Calculations on PbGe in #216 (at 4.5 GPa) with PET-OMAD-S (machine-learned potential) yield a ΔH relative to the NiAs structure type of 114.1 meV atom⁻¹.